Calculated properties

Crystal	Space group	System	Theory	Remark	Result
amorphous In-Ga oxide (In:Ga = 2:1)	-	In atom (bonded to 5 O; to 6 O without the defect; 2.71 Å from the defect) at an O vacancy holding two H (charge +2; as one H on metal and a hydroxyl; the missing O was bonded to 2 In and 2 Ga; nearest metals Ga at 1.8 Å, Ga at 1.9 Å, In at 2.7 Å, In at 3.2 Å and Ga at 3.5 Å)	LAK on r2SCAN geometries	such values missed their lab check, which had only other elements; a learned potential made the glass; includes a lasting rearrangement of the glass; the sign means little, as η is near 1	quadrupole coupling C_Q of ¹¹⁵In -197 MHz
one S atom on free-standing monolayer h-BN with a single B vacancy whose 3 rim atoms are replaced by O	-	at the penetration transition state	r2SCAN+rVV10	bonds of the sheet break open	deformation energy of the sheet 5.89 eV; net spin moment 0.00 μB
fluorinated bixbyite In₂O₃(111) slab with 3.4 bridge-site F atoms per nm² of surface	-	C atom (in C5H7O2; bonded to H and 2 C) of reacted acetylacetone (enol) (split into C5H7O2 (on In) and H (on O)), adsorbate coverage of 0.56 per nm²	r2SCAN ΔSCF on r2SCAN+rVV10 geometries	its lab check passed, but had no case like this; other products may be lower	core-level C 1s binding energy (from the vacuum level of the adsorbate-free surface, calibrated to one measured line) 289.55 eV
reaction Ni(iPr-dad)2(g) + 1/2 Si2Cl6(g) + 7/2 H2(g) → NiSi(s) + 4 CH3CCH(g) + 2 C2H4(g) + 3 HCl(g) + 4 NH3(g)	-	iPr-dad: 1,4-diisopropyl-1,4-diazabutadiene	r2SCAN+rVV10//rev-vdW-DF2	this method missed its lab check, putting depositions too far uphill	electronic reaction energy 9.90 eV; reaction free energy with each gas at 1 bar (200 °C) 2.72 eV; reaction free energy with each gas at 1 bar (300 °C) 1.29 eV; reaction free energy with each gas at 1 bar (400 °C) -0.11 eV
cubic AsB	F4̄3m	Y substituting for B (YB), q = +2, Y relaxed off-site, no electron–phonon scattering	HSE06 (partly with r2SCAN force constants) + T-matrix and Boltzmann transport	the same calculation in r2SCAN missed its lab check on dopants that give free carriers; rough, as its electronic state depends on the k-points; the force constants are rough	threshold defect concentration (lowering the lattice thermal conductivity at 300 K by 10%) 2.4e+17 cm⁻³; threshold defect concentration (lowering the lattice thermal conductivity at 300 K by 50%) 2.5e+18 cm⁻³
gaseous Mg(OH)(dmap)	-	name: (1-dimethylamino-2-propoxo)(hydroxo)magnesium	ωB97M-V//ωB97X-D3(BJ)	-	change in the cation's energy on relaxing from the neutral's geometry (the cation is rearranged) -0.67 eV
acetic acid adsorbed on bare 4H-SiC(11-20)	-	non-dissociative adsorption, θ = 0.93 nm⁻²	rev-vdW-DF2//r2SCAN+rVV10	the same calculation in r2SCAN+rVV10 missed its lab check; at best metastable, as a reacted form is lower in r2SCAN+rVV10	adsorption energy (negative if bound) -2.22 eV
dangling bond on twofold Si-coordinated N with H added near the Si₃N₄/Si(001) interface	-	0.1 Å into the a-Si₃N₄ from interface 2	HSE06	one site in one model; a lower structure may be missing; not checked against measurements	passivation reaction energy (negative if exothermic) exchanging atoms with H2 molecules (Fermi level at mid-gap of Si) -1.96 eV
Ru(0001) slab with an ordered (2×2) overlayer of O adatoms in threefold hcp positions (¼ monolayer)	-	C atom (bonded to 3 H and C; C-C 1.53 Å) of intact adsorbed ZnEt2, adsorbate coverage of 0.57 per nm²	r2SCAN ΔSCF on r2SCAN+rVV10 geometries	not checked against measurements; at best metastable, as a reacted form is lower	core-level C 1s binding-energy shift (relative to C bonded to 3 H and C in gaseous ZnEt2, after adding the adsorbate-free surface's work function) -1.07 eV; initial-state part of the C 1s shift (relative to C bonded to 3 H and C in gaseous ZnEt2, after adding the adsorbate-free surface's work function) 0.78 eV; final-state (screening) part of the C 1s shift (relative to C bonded to 3 H and C in gaseous ZnEt2, after adding the adsorbate-free surface's work function) -1.85 eV
monoclinic HfO2	P21/c	Sc on Hf's site next to Ta on Hf's site, charge +1, spin 1/2, about C1 symmetry, nucleus: O with 3 Hf at 2.04 to 2.18 Å, 2.72 Å from the atom with the most spin	PBEsol on HSE06 geometries	-	isotropic ¹⁷O hyperfine coupling a -6.27 MHz; axial ¹⁷O hyperfine coupling b (A∥ = a + 2b) -11.9 MHz; net spin on the atom (in its Voronoi cell) 0.076 electrons
NZr	Fm3̄m	biaxial tension, εxx = εyy, σzz = 0, z ⊥ (111)	GGA-PBEsol	not checked against measurements; in r2SCAN an instability sets in before the peak	ideal biaxial strength (first peak of the true stress) 46.1 GPa; engineering biaxial strain at the peak stress 17 %
α-quartz SiO2(10-10) with 7.6 vicinal silanols per nm², after adsorbing 3.1 HF per nm²	-	1.31 nm² cell	r2SCAN+rVV10	-	mean Bader charge (added F bonded to 1 Si) -0.87 e; mean F-Si bond length (added F bonded to 1 Si) 1.583 Å
conversion of 5 gaseous Mo(C₆H₆)₂, 3 gaseous SiHCl₃ and 3 gaseous H₂ into solid Mo₅Si₃, 10 gaseous C₆H₆ and 9 gaseous HCl	-	-	RPBE//rev-vdW-DF2	this method missed its lab check, putting depositions too far uphill	electronic reaction energy -5.81 eV; reaction free energy with each gas at 1 bar (200 °C) -11.63 eV; reaction free energy with each gas at 1 bar (300 °C) -12.84 eV; reaction free energy with each gas at 1 bar (400 °C) -14.03 eV
elementary step SiH₄* → SiH₃* + H* on the Si termination of tetragonal MoSi₂(112) at 8.1 nm⁻² Cl precoverage	-	surface cell area 1.24 nm²	RPBE//rev-vdW-DF2	the layer has a lower arrangement that the search missed; the surface itself rearranges; the layer rearranges into a higher form than its reference, and a lower one may exist; may include a further rebuilding of the surface; a lower path, on which other bonds change too, may exist	energy of the transition state relative to the gas-phase reactant 2.14 eV; energy of the transition state less that on the clean surface, both relative to the gas 1.44 eV
atomic F adsorbed on Rh(111) precovered with 11.9 F per nm²	-	1.01 nm² cell	rev-vdW-DF2	-	shortest bond from adsorbate F to surface Rh 1.90 Å
cassiterite (O₂Sn)	-	In substituting for Sn complexed with In substituting for Sn (InSn–InSn), charge -1, spin 1/2, about Cs symmetry, nucleus: Sn with 6 O at 2.03 to 2.07 Å, 4.68 Å from the atom with the most spin	HSE06	the isotropic part lacks core polarization	principal ¹¹⁹Sn hyperfine value (smallest in size) 15.7 MHz; principal ¹¹⁹Sn hyperfine value (middle in size) 15.7 MHz; principal ¹¹⁹Sn hyperfine value (largest in size) 17.0 MHz
In-Ga-Zn oxide (amorphous, 1:1:2 metal atomic ratio)	-	In atom (neighbours O at 2.09, 2.09, 2.28 and 2.34 Å; nearest metal Zn at 3.00 Å; 1.6 Å from the defect) with the most spin in its sphere at an O vacancy with one H 4.7 Å away (charge 0; as H on metal; the missing O was bonded to 1 In and 2 Zn; the metals nearest to the vacant site are In at 1.6 Å, Zn at 2.2 Å, Zn at 2.4 Å, Zn at 3.1 Å and Ga at 3.4 Å)	r²SCAN	a learned potential made the glass; it may ionize in a larger cell; this form is never the stable one in HSE06	net s spin on the atom (in its PAW sphere) 0.105 electrons; net p spin on the atom (in its PAW sphere) 0.066 electrons; net d spin on the atom (in its PAW sphere) 0.009 electrons
amorphous gallium zinc oxide with an atomic Ga:Zn ratio of 1:2	-	Zn atom (bonded to 4 O; 3.76 Å from the defect) at an O vacancy (charge 0; the missing O was bonded to 1 Ga and 3 Zn; nearest metals Zn at 1.4 Å, Ga at 1.7 Å, Zn at 2.5 Å, Zn at 2.7 Å and Zn at 2.8 Å)	HSE06 on r2SCAN geometries	such values missed their lab check; a learned potential made the glass	quadrupole coupling C_Q of ⁶⁷Zn 18.2 MHz
sapphire (Al₂O₃)	-	O-site vacancy complexed with Ga substituting for Al (VO–GaAl), total spin moment of 0 μB in the 0 charge state and 1 μB in the -1 charge state	HSE06 + one-dimensional multiphonon theory	the carrier changes its orbital on the way; from an extrapolated curve; such values missed their lab check badly, and real capture can be far faster	direct multiphonon capture cross-section at 300 K (electron capture at charge 0) 1.3e-16 cm²; direct multiphonon capture cross-section at 150 K (electron capture at charge 0) 1.4e-16 cm²; direct multiphonon capture cross-section at 450 K (electron capture at charge 0) 1.4e-16 cm²; direct multiphonon capture coefficient at 300 K (electron capture at charge 0) 2.5e-09 cm³/s; activation energy of the capture cross-section near 300 K (electron capture at charge 0) 0.00 eV
a bilayer of WSSe (Se-W-S from the bottom) on WSSe (S-W-Se from the bottom) sliding from AbA BcB to AbA CaC stacking	-	at +2% biaxial strain, sites lettered from the bottom, anions in capitals	LDA	not checked against measurements	2D elastic constant C11 of one layer 125.3 N/m; 2D elastic constant C12 of one layer 24.4 N/m
GaSb	F4̄3m	Sb-site Si in the core of the 30° Sb-core Shockley partial, Burgers vector 1/6⟨112⟩, line along ⟨110⟩, glide plane (111), core structure: glide set, with its core atoms paired along the line, one defect per 17.3 Å of line	r²SCAN	-	distance from Si to its nearest atom (in the bulk, charge -1) 2.42 Å; Löwdin charge of Si (in the bulk, charge -1) -0.01 e
exit-channel complex of the gas-phase WF₆ + GeH₃ → WF₅ + GeH₃F abstraction	-	spin doublet	ωB97M-V//ωB97X-D3(BJ)	not checked against measurements; strong spin-orbit coupling is left out	enthalpy at 298 K relative to the separated reactants -129.8 kJ/mol
interstitial O in amorphous In-Ga-Zn oxide (In:Ga:Zn = 5:1:3)	-	mean over sites	HSE06 (relaxed in HSE06) + transition-state theory with r2SCAN prefactors	a learned potential made the glass; not checked against measurements; it may sooner change its charge at most sites; a lower hop is often missed	log10 of the lowest-barrier hop's rate per second (charge 0, the O-O bond passes to another pair of O, at 100 °C) -6.3; log10 of the lowest-barrier hop's rate per second (charge 0, the O-O bond passes to another pair of O, at 250 °C) -0.8; log10 of the lowest-barrier hop's rate per second (charge 0, the O-O bond passes to another pair of O, at 400 °C) 2.3
HBr/Cu₂O(111) (9.7 molecules nm⁻² adsorbed on the clean surface)	-	removal of one surface atom as H2O(g), 1.24 nm² surface cell	r2SCAN+rVV10	not checked against measurements; a rebuilt layer, which a real surface needn't reach; an upper bound	removal energy (at the easiest site found, with any ligands taken from the surface) 0.81 eV
amorphous Ga-Zn oxide (Ga:Zn = 5:1)	-	O atom (bonded to 3 Ga; 3.03 Å from the defect) at an O vacancy holding one H (charge -1; as H on metal; the missing O was bonded to 3 Ga; nearest metals Ga at 1.5 Å, Ga at 1.5 Å, Ga at 1.8 Å, Ga at 3.3 Å and Ga at 3.5 Å)	r²SCAN	not checked against measurements; a learned potential made the glass; metals trap two of the electrons; without the cell's charged background, about 0.2 eV higher per unit of positive charge; with the core hole its sign may differ	initial-state O 1s binding-energy shift (relative to its element's mean in the defect-free film) 0.17 eV; initial-state O 1s binding-energy shift (relative to the same atom without the defect) -0.34 eV
α-GaN	-	H interstitial complexed with As substituting for N (Hᵢ–As_N), charge 0, spin 1/2, about Cs symmetry, nucleus: As with 4 Ga at 2.27 to 2.30 Å, part of the defect, 3.21 Å from the atom with the most spin	r2SCAN on HSE06 geometries	this charge is never the stable one; the isotropic part lacks core polarization; in a test radical the isotropic part was over 25% off the all-electron value	isotropic ⁷⁵As hyperfine coupling a 10.6 MHz; axial ⁷⁵As hyperfine coupling b (A∥ = a + 2b) 0.25 MHz
gas-phase ligand-exchange reaction SiHCl₃ + In(CH₃)₃ → SiCl₃CH₃ + InH(CH₃)₂	-	-	CCSD(T)//ωB97X-D3(BJ)	not checked against measurements	reaction enthalpy at 298 K -36.0 kJ/mol
C_O defect near the interface between amorphous HfO₂ and the amorphous In₂O₃ beneath it	-	6.4 Å into the a-In₂O₃ from interface 1	r²SCAN	one site in one model; shallow levels aren't counted; includes a wider rearrangement of the stack; a lower state of another sort isn't counted	stable charge across the gap of amorphous In2O3 6 e
Si₂H₆(ads) → SiH₃SiH₂(ads) + H(ads) on NiSi₂(111) (Si termination, Ni precoverage 15.6 nm⁻²)	-	surface cell area 1.15 nm²	r2SCAN+rVV10//rev-vdW-DF2	the same calculation in rev-vdW-DF2 missed its lab check on clean surfaces' barriers; the surface itself rearranges; it binds differently on the clean surface	energy of the transition state less that on the clean surface, both relative to the gas -3.06 eV
amorphous AlOF model	-	ligand transfer F* + AlCl2(CH3) → Cl* + AlFCl(CH3), which hands Cl to a top Al atom (originally bonded to 4 F and 2 O), 1.39 nm² surface cell	transition-state theory on r2SCAN+rVV10	this method missed its lab check on barriers; a lower path may exist; one site of one small amorphous model; the barrier may be largely the molecule's release from another site; the products lie above the transition state; the starting site has a lower form	log10 of the rate constant of crossing the barrier in s⁻¹ (from the adsorbed state, 150 °C) -4.8; log10 of the rate constant of crossing the barrier in s⁻¹ (from the adsorbed state, 250 °C) -1.6; log10 of the rate constant of crossing the barrier in s⁻¹ (from the adsorbed state, 350 °C) 0.5
aqueous-phase H₂O₂/HCl oxidation of the Si–Si bond in a SiH(SiH₃)₂-SiH₃ cluster representing silicon	-	one-step oxidation mechanism, with 3 additional explicit waters, etchant as a preformed complex at 1 M	r2SCAN-D4/SMD//B3LYP-D4	this method missed its lab check; the change with temperature is unreliable; another saddle is lower in this method	log10 of the Eyring rate per bond in s⁻¹ (80 °C, 1 mol/L of preassociated etchant) -2.9
SiH₃CH₃(ads) on TaSi₂(101̄2) (Si-term., 3.9 N(CH₃)₂/nm² preadsorbed)	-	surface cell area 1.53 nm²	optB88-vdW//rev-vdW-DF2	the same calculation in rev-vdW-DF2 missed its lab check on clean surfaces; an adsorbed state may be short-lived	adsorption energy (negative if bound) -0.38 eV